First-principles data

formula; symmetry; system; method; magnetic moment [μB per atom]
BrINi; -; atomically thin sheet; DFT (PBE); 0.67
MoReS4; P-6m2, no. 187; P = 3 GPa; rev-vdW-DF2; 0.00